{"formula": "Si2SO3", "sg": "C2", "xc": "DFT-PBEsol", "maximum zone-centre phonon frequency ω_max of the modelled cell [cm^-1]": 1041, "E_mix (ref. SiS2 and SiO2, both I-42d) [meV atom⁻¹]": 61.78}
{"formula": "ordered LaP0.5Sb0.5", "sg": "P4/mmm, No. 123", "case": "fixed La2AsSb cell", "xc": "DFT-HSE06", "calculated VBM–CBM gap [eV]": 0.00}